First-principles data

Formula & Space group & Method & Result \\
\hline
tetragonal Mn3LiO4 & I-42m, No. 121 & r2SCAN+U & net magnetization 0.00 μB/atom \\
Na2CuPS4 & I-42m & HSE06 hybrid DFT & theoretical VBM–CBM gap 2.31 eV \\